When the (101) facet of Nb2TaGe2 (No. 127) (9.4 Å film) is calculated with DFT-PBEsol, the calculated band-gap energy is 0.00 eV.
When the (110) facet of W4V5Nb (No. 123) (6.5 Å film) is calculated with DFT (r2SCAN), the avg. NN distance rNN is 2.616 Å, the vertical distance between the film's topmost and bottommost nuclei is 4.473 Å and the shortest nearest-neighbor distance is 2.569 Å.
We ran DFT-PBEsol on a (110)-oriented film of TlFrCl3 (about 8 Å thick, with Br for the outermost Cl) and found that its avg. NN distance rNN is 2.848 Å, its geometric thickness (center to center of the outermost atoms) is 7.203 Å and its nearest-neighbor distance between a substituted site and the rest of the film is 2.640 Å.
We ran r²SCAN+D3(BJ) on a 2D sheet of ScSiSe3 (No. 148) (2 layers) and found that its E_vac − E_CBM is 4.87 eV.
We ran HSEsol on the (010) facet of CaBaO2 (No. 62) (7.3 Å film) and found that its ionization energy is 3.63 eV.
When the (11-20) facet of ZnCaGe (No. 194) (8.5 Å film) is calculated with DFT-PBEsol (remark: doubtful: the gap is so narrow that the bands may be crossed or inverted), the calculated lowest direct band-gap energy E_dir is 0.024 eV.
When the (100) facet of Sn2Pb3Se2Te3 (No. 12) (12.8 Å film) is calculated with MVS, the calculated lowest direct band-gap energy E_dir is 0.680 eV.
When the (110) facet of SnZrTe4 (No. 74) (8.4 Å film) is calculated with hybrid DFT (HSE06) (remark: doubtful: this k-mesh is coarse for a metal), the E_vac − E_CBM is 5.44 eV.